{"compound": "CaRhBi", "space_group": "Pnma", "system": "(100) surface, 10.9 Å film", "method": "PBEsol", "surface energy σ [J/m2]": 0.85}
{"compound": "(101) C1 Co4 Fe2 Ge2 surface", "space_group": "I4/mmm, No. 139", "system": "d_slab = 16.5 Å", "method": "r2SCAN", "remark": "doubtful: it includes the strain energy of another functional's geometry", "surface energy σ [J/m2]": 0.93}
{"compound": "(100) Au1 Cu5 surface", "space_group": "Cmmm, No. 65", "system": "d_slab = 5.5 Å", "method": "PBEsol", "surface energy σ [J/m2]": 1.71}
{"compound": "(101̄0) Cu6 Ta1 Ti2 surface", "space_group": "P6/mmm, No. 191", "system": "d_slab = 12.6 Å", "method": "PET-MAD-S 1.6 (machine-learned potential)", "surface energy σ [J/m2]": 2.13}
{"compound": "In2AlP3", "space_group": "Cm", "system": "(010) surface, 12.2 Å film", "method": "PET-OMat-S+D3(BJ) (machine-learned potential)", "surface energy σ [J/m2]": 0.94}
{"compound": "(001) Ca1 O2 surface", "space_group": "Immm, No. 71", "system": "d_slab = 6.8 Å", "method": "HSE06", "surface energy σ [J/m2]": 0.74}
{"compound": "(010) Bi2 F8 Fe1 surface", "space_group": "C2/m, No. 12", "system": "d_slab = 11.0 Å", "method": "HSE06", "surface energy σ [J/m2]": 0.37}
{"compound": "(101̄1) Co8 V5 surface", "space_group": "R3̄m, No. 166", "system": "d_slab = 7.8 Å", "method": "r2SCAN", "remark": "doubtful", "surface energy σ [J/m2]": 2.67}
{"compound": "(0001) D024 TiPt₃ surface", "space_group": "P6₃/mmc, No. 194", "system": "d_slab = 11.2 Å", "method": "PET-OMat-S (machine-learned potential)", "surface energy σ [J/m2]": 1.71}
{"compound": "SrCuMnTe3", "space_group": "P21/m", "system": "(001) surface, 9.0 Å film", "method": "r²SCAN+rVV10", "remark": "doubtful: it includes the strain energy of another functional's geometry", "surface energy σ [J/m2]": 0.41}
{"compound": "(010) Ag1 Cd1 In1 Se3 surface", "space_group": "Cm, No. 8", "system": "d_slab = 10.7 Å", "method": "r2SCAN", "surface energy σ [J/m2]": 0.33}
{"compound": "LaY4Se5", "space_group": "R-3m", "system": "(11-20) surface, 6.1 Å film", "method": "r2SCAN", "surface energy σ [J/m2]": 0.93}
{"compound": "(100) Ca2 Rh2 Zn1 surface", "space_group": "C2/c, No. 15", "system": "d_slab = 14.1 Å", "method": "vdW-DF3-opt2", "remark": "doubtful: it includes the strain energy of another functional's geometry", "surface energy σ [J/m2]": 1.20}
{"compound": "(010) Mo1 Nb1 W3 surface", "space_group": "Fmm2, No. 42", "system": "d_slab = 9.0 Å", "method": "r²SCAN+SOC", "remark": "doubtful: it includes the strain energy of another functional's geometry", "surface energy σ [J/m2]": 3.22}
{"compound": "(010) La3 Mn2 N5 surface", "space_group": "Immm, No. 71", "system": "d_slab = 5.6 Å", "method": "PET-OMat-S (machine-learned potential)", "remark": "not the ground state", "surface energy σ [J/m2]": 1.26}
{"compound": "(100) Ga1 Hf2 Zn2 surface", "space_group": "Cmmm, No. 65", "system": "d_slab = 10.5 Å", "method": "optB88-vdW", "remark": "doubtful: it includes the strain energy of another functional's geometry", "surface energy σ [J/m2]": 1.88}
{"compound": "(112̄0) Mg2 Se1 Te1 surface", "space_group": "P3m1, No. 156", "system": "d_slab = 13.2 Å", "method": "r²SCAN+SOC", "remark": "doubtful: it includes the strain energy of another functional's geometry", "surface energy σ [J/m2]": 0.37}
{"compound": "La2Y4Sn3O2", "space_group": "I4/mmm", "system": "(101) surface, 4.6 Å film", "method": "HSE06", "remark": "doubtful: it includes the strain energy of another functional's geometry", "surface energy σ [J/m2]": 0.95}
{"compound": "(100) As1 Pd1 Rh1 surface", "space_group": "P4/nmm, No. 129", "system": "d_slab = 9.6 Å", "method": "PET-OMat-S (machine-learned potential)", "surface energy σ [J/m2]": 1.09}
{"compound": "(100) Ba1 In2 Ir4 Sn4 surface", "space_group": "I4̄2m, No. 121", "system": "d_slab = 10.6 Å", "method": "LDA", "remark": "doubtful: it includes the strain energy of another functional's geometry", "surface energy σ [J/m2]": 2.00}
{"compound": "(100) Al11 Cu1 surface", "space_group": "C2/m, No. 12", "system": "d_slab = 14.5 Å", "method": "PBEsol", "surface energy σ [J/m2]": 0.90}
{"compound": "(110) Co1 Mo1 Ti1 V1 surface", "space_group": "P4mm, No. 99", "system": "d_slab = 4.3 Å", "method": "LDA", "remark": "doubtful: it includes the strain energy of another functional's geometry", "surface energy σ [J/m2]": 2.60}
{"compound": "(110) Ag2 Au1 In2 Pd2 surface", "space_group": "C2/m, No. 12", "system": "d_slab = 11.3 Å", "method": "HSE06", "remark": "doubtful: it includes the strain energy of another functional's geometry", "surface energy σ [J/m2]": 1.01}
{"compound": "(101̄0) Sc6 Si1 Sn2 surface", "space_group": "P6̄2m, No. 189", "system": "d_slab = 19.9 Å", "method": "r2SCAN", "surface energy σ [J/m2]": 1.37}